## bare Cu(111) versus bare amorphous HfO2, initial uptake of tetrakis(ethylmethylamido)hafnium with no inhibitor, precursor at 10 Pa
transition-state theory on r2SCAN+rVV10 (no better than guessing on published processes) results
remark: this method missed its lab check on sticking probabilities; first steps on ideal surfaces, not a film's selectivity; one patch of a glass that a learned potential made; this approach missed its lab check on selectivity; uptake on Cu(111) may be too high; uptake on bare HfO2 may be too high
log10 of the uptake rate on Cu(111) over that on bare HfO2 (150 °C): 0.0
log10 of the uptake rate on Cu(111) over that on bare HfO2 (250 °C): 0.0
log10 of the uptake rate on Cu(111) over that on bare HfO2 (350 °C): 0.0